Simulation summary

[ωB97X-D3(BJ)] the transition state of the gas-phase protolysis Pt(CH3)(cod)(OH) + H2O → Pt(cod)(OH)2 + CH4, singlet path; cod: 1,5-cyclooctadiene: magnitude of the imaginary frequency = 1436 cm-1, total Hirshfeld charge on the first reactant's atoms = 0.18 e
[ωB97X-D3(BJ)] the transition state of the gas-phase ligand exchange Al(CH3)2Cl + SiCl(CH3)3 → Al(CH3)Cl2 + Si(CH3)4, singlet path: magnitude of the imaginary frequency = 242 cm-1, total Hirshfeld charge on the first reactant's atoms = -0.14 e
[ωB97X-D3(BJ)] WO(OH)F3 + H2O → WO(OH)2F2 + HF protolysis transition state in the gas phase, reaction path with 2S+1 = 1: magnitude of the imaginary frequency = 566 cm-1, total Hirshfeld charge on the first reactant's atoms = -0.09 e
[ωB97X-D3(BJ)] Mo(NH2)F5 + NH3 → Mo(NH2)2F4 + HF protolysis transition state in the gas phase, reaction path with 2S+1 = 1: magnitude of the imaginary frequency = 208 cm-1, total Hirshfeld charge on the first reactant's atoms = -0.08 e